DFT results

1. gaseous CoS, name: cobalt monosulfide: CCSD(T)//ωB97X-D3(BJ) (remark: not checked against measurements) vertical ionisation energy (VIE) 8.36 eV, adiabatic IP 8.38 eV, vertical electron affinity (VEA) 1.62 eV
2. gaseous GaMeCl2, name: dichloro(methyl)gallium: ωB97M-V//ωB97X-D3(BJ) vertical ionisation energy (VIE) 11.10 eV
3. gaseous LaCl2(NCO), name: dichloro(isocyanato)lanthanum: B2GP-PLYP-D3(BJ)//ωB97X-D3(BJ) (remark: not checked against measurements) vertical ionisation energy (VIE) 10.73 eV, adiabatic IP 9.97 eV, vertical electron affinity (VEA) 1.43 eV, AEA 1.52 eV, vertical photodetachment energy of the anion 1.69 eV
4. gaseous RuCpMe(CO)2, name: dicarbonyl(cyclopentadienyl)(methyl)ruthenium: ωB97M-V//ωB97X-D3(BJ) (remark: not checked against measurements) vertical ionisation energy (VIE) 8.21 eV, adiabatic IP 7.70 eV, AEA 0.07 eV, vertical photodetachment energy of the anion 0.93 eV
5. gaseous Se(tBu)Cl, name: (tert-butyl)chloroselenium: r²SCAN-D4//ωB97X-D3(BJ) (remark: not checked against measurements) vertical ionisation energy (VIE) 8.32 eV, adiabatic IP 8.21 eV, AEA 1.57 eV, vertical photodetachment energy of the anion 2.84 eV
6. gaseous InClBr, name: bromochloroindium: ωB97M-V//ωB97X-D3(BJ) (remark: not checked against measurements) vertical ionisation energy (VIE) 8.91 eV, adiabatic IP 7.94 eV, vertical electron affinity (VEA) 2.70 eV, AEA 3.31 eV, vertical photodetachment energy of the anion 3.71 eV
7. gaseous SeBr, name: selenium monobromide: CCSD(T)//ωB97X-D3(BJ) (remark: not checked against measurements) vertical ionisation energy (VIE) 9.15 eV, adiabatic IP 9.12 eV, vertical electron affinity (VEA) 2.33 eV, AEA 2.46 eV, vertical photodetachment energy of the anion 2.51 eV
8. gaseous RuCpEt(CO)2, name: dicarbonyl(cyclopentadienyl)(ethyl)ruthenium: PBE0-D3(BJ)//ωB97X-D3(BJ) (remark: not checked against measurements) vertical ionisation energy (VIE) 8.04 eV, adiabatic IP 7.66 eV, AEA 0.21 eV, vertical photodetachment energy of the anion 1.08 eV
9. gaseous PhCF3, name: trifluoromethylbenzene: ωB97M-V//ωB97X-D3(BJ) vertical ionisation energy (VIE) 9.77 eV, adiabatic IP 9.52 eV
10. gaseous IrHCl3, name: trichlorohydridoiridium: r²SCAN-D4//ωB97X-D3(BJ) (remark: not checked against measurements) vertical ionisation energy (VIE) 9.17 eV, adiabatic IP 8.95 eV, vertical electron affinity (VEA) 2.81 eV, AEA 3.14 eV, vertical photodetachment energy of the anion 3.35 eV
11. gaseous PCl3, name: phosphorus trichloride: B2GP-PLYP-D3(BJ)//ωB97X-D3(BJ) vertical ionisation energy (VIE) 10.36 eV
12. gaseous Ta(NEt)I3, name: (ethylimido)triiodotantalum: r²SCAN-D4//ωB97X-D3(BJ) (remark: not checked against measurements) vertical ionisation energy (VIE) 8.53 eV, adiabatic IP 8.45 eV, AEA 1.57 eV
13. gaseous SeH(NH2), name: amidohydridoselenium: B2GP-PLYP-D3(BJ)//ωB97X-D3(BJ) (remark: not checked against measurements) vertical ionisation energy (VIE) 9.27 eV, adiabatic IP 8.34 eV, adiabatic electron affinity for forming the anion as weakly bound fragments 0.16 eV, VDE (fragmented anion, loosely held together) 2.46 eV
14. gaseous [GaBr3]2, name: gallium tribromide dimer: ωB97M-V//ωB97X-D3(BJ) vertical ionisation energy (VIE) 10.63 eV
15. gaseous BCl2(NH2), name: aminodichloroborane: B2GP-PLYP-D3(BJ)//ωB97X-D3(BJ) vertical ionisation energy (VIE) 10.99 eV
16. gaseous RuFCl3, name: trichlorofluororuthenium: PBE0-D3(BJ)//ωB97X-D3(BJ) (remark: not checked against measurements; a ground state's spin is unsure) vertical ionisation energy (VIE) 9.85 eV, adiabatic IP 9.76 eV, vertical electron affinity (VEA) 2.85 eV, AEA 4.31 eV